{"compound": "single N-for-O substitution in amorphous-phase InGaZnO4", "system": "at an O site originally bonded to In at 2.06 Å, Zn at 2.16 Å, In at 2.21 Å, In at 2.24 Å, Fermi level at the conduction band minimum, against ½N2 and ½O2", "method": "HISS", "remark": "a learned potential made the glass; not checked against measurements, and a related check on crystals missed; a single hole may be bound too weakly; one site in one model", "defect formation energy, q = 0 [eV]": 4.91}
{"compound": "BuPO3H2 adsorbed on hydroxylated α-Al2O3(0001), with 15.3 bridging OH per nm²", "system": "coverage 0.73 per nm², intact", "method": "rev-vdW-DF2//r2SCAN+rVV10", "remark": "not checked against measurements", "E_ads (negative for stable adsorption) [eV]": -1.45}